Calculated properties

TaNbRu2 (space group P4/mmm), (110) surface, 4.3 Å film by PBE -> surface energy σ 2.30 J/m2
HfZrC2 (space group P4/mmm), (110) surface, 9.3 Å film by revPBE (remark: doubtful: it includes the strain energy of another functional's geometry) -> surface energy σ 1.52 J/m2
GaPd<sub>2</sub>Sb (100) (space group Pmn2<sub>1</sub>), 5.6 Å thick by PBE (remark: doubtful: it includes the strain energy of another functional's geometry) -> surface energy σ 0.93 J/m2
TiAl (space group C2/m), (001) surface, 17.3 Å film by EAM (force field) -> surface energy σ 1.20 J/m2
PtPdGeSi (space group P21/m), (010) surface, 3.6 Å film by PBE -> surface energy σ 0.95 J/m2
IrTiSi<sub>2</sub> (100) (space group Pmn2<sub>1</sub>), 3.9 Å thick by PBE (remark: doubtful: it includes the strain energy of another functional's geometry) -> surface energy σ 1.56 J/m2
InYN<sub>2</sub> (110) (space group P4/mmm), 9.6 Å thick by PBE -> surface energy σ 0.78 J/m2
Rh (space group Fm-3m), (111) surface, 6.5 Å film by PBEsol -> surface energy σ 2.43 J/m2
hcp Ru (space group P63/mmc), (10-10) surface, 14.0 Å film by SevenNet-l3i5 (machine-learned potential) -> surface energy σ 2.82 J/m2
hexagonal CuS (0001), 5.4 Å thick by PET-MAD-S 1.6 (machine-learned potential) -> surface energy σ 0.72 J/m2
VNb<sub>3</sub>N<sub>4</sub> (11-20) (space group P-6m2), 7.3 Å thick by PBE (remark: doubtful: it includes the strain energy of another functional's geometry) -> surface energy σ 2.63 J/m2
Pb<sub>2</sub>SSe (11-20) (space group R-3m), 4.3 Å thick by PBE -> surface energy σ 0.17 J/m2
rock-salt NbC (space group Fm-3m), (001) surface, 8.9 Å film by PBE (remark: doubtful: it includes the strain energy of another functional's geometry) -> surface energy σ 1.30 J/m2; vs experiment: NbC (Fm-3m): mean surface energy = 2.35 J/m²
Ga2AlAs3 (space group Imm2), (100) surface, 4.0 Å film by r²SCAN -> surface energy σ 0.61 J/m2
α-anhydrous cadmium sulfate(100) slab (space group Pmn2_1, #31), 6.6 Å film by PBE+D3(BJ) (remark: doubtful: it includes the strain energy of another functional's geometry) -> surface energy σ 0.63 J/m2
InAlGaAs3 (space group C2221), (110) surface, 16.5 Å film by PBEsol -> surface energy σ 1.14 J/m2
Mo3InSe3 (space group P63/m), (0001) surface, 8.9 Å film by r²SCAN (remark: doubtful: it includes the strain energy of another functional's geometry) -> surface energy σ 0.94 J/m2
MnTaSi<sub>4</sub> (100) (space group C2/m), 7.8 Å thick by PET-OMat-S (machine-learned potential) -> surface energy σ 1.36 J/m2
NbS<sub>2</sub> (001) (space group P4<sub>2</sub>/mnm), 6.6 Å thick by PBEsol -> surface energy σ 0.96 J/m2
w-AlN (10-10), 8.1 Å thick by PBE (remark: doubtful: it includes the strain energy of another functional's geometry) -> surface energy σ 2.27 J/m2
MgZnO2 (space group C2/m), (010) surface, 6.0 Å film by r²SCAN -> surface energy σ 1.99 J/m2
Al<sub>5</sub>PAs<sub>3</sub>Sb (010) (space group Imm2), 8.2 Å thick by MACE-MPA-0 (machine-learned potential) -> surface energy σ 0.61 J/m2
LiCaN (space group Pnma), (010) surface, 5.4 Å film by r²SCAN -> surface energy σ 1.18 J/m2
SrAu2 (space group P6/mmm), (11-20) surface, 9.6 Å film by WC (remark: doubtful: it includes the strain energy of another functional's geometry) -> surface energy σ 1.04 J/m2